DFT results

| Formula | Space group | Method | net magnetic moment μ [Bohr magnetons per atom] |
|---|---|---|---|
| monoclinic As2 O7 W1 | P2_1/c, no. 14 | r²SCAN | 0.00 |
| Ni2In-type Zr2Al | - | r²SCAN | 0.00 |